Computed values

When rutile tin(IV) oxide is calculated with r2SCAN meta-GGA, the theoretical density is 6.869 g cm⁻³, the average nearest-neighbor distance is 2.062 Å, the lattice parameter a is 4.766 Å, the unit cell dimension c is 3.208 Å and the d_min(Sn–any atom) is 2.062 Å. In the lab, it shows a density of 6.95 g/cm³ (298 K) and a = 4.74 Å.

We ran r2SCAN meta-GGA on Zr₃TiC₄ [Pm3̄m] and found that its theoretical density is 6.166 g cm⁻³, its average nearest-neighbor distance is 2.317 Å, its lattice parameter a is 4.634 Å and its mean distance d_avg of the 6 nearest atoms from the Ti site is 2.317 Å.